Computed values

r²SCAN+rVV10 run on tetragonal La5SnSb4 (I4/m, no. 87) finished: ωp = 2.39 eV, rms band velocity at the Fermi level = 3.95 ×10⁵ m/s, bulk resistivity × electron mean free path = 36.8 ×10⁻¹⁶ Ω m², minimum plasma energy ħω_p = 2.08 eV, largest intraband plasma frequency = 2.91 eV, resistivity–mean free path product along the best axis = 24.4 ×10⁻¹⁶ Ω m²
r²SCAN+rVV10 run on Cs2Rb5O2Br3 (I4/mmm) finished: main component Vzz of the EFG tensor at Cs = -15.2 ×10²¹ V/m², Cs quadrupolar asymmetry parameter ηQ = 0.00, modulus of the cesium nuclear quadrupole coupling e²Qq/h = 1.26 MHz, highest NQR transition frequency for Cs = 0.270 MHz, main component Vzz of the EFG tensor at O = -0.153 ×10²¹ V/m², O quadrupolar asymmetry parameter ηQ = 0.00
r²SCAN shifted to the HSE06 gap run on trigonal Rb2RhAgH6 (P-3m1, no. 164) finished: long-wavelength limit of the optical refractive index n∞ = 1.90, optical dielectric constant = 3.61, index of refraction n for 589 nm light = 1.98, static electronic birefringence = 0.263, Δn(589 nm) = 0.348, Abbe value = 14
r²SCAN+rVV10 run on monoclinic Rb2TlAgBr6 (P21/c, no. 14) finished: theoretical minimum direct band gap with spin-orbit coupling = 0.31 eV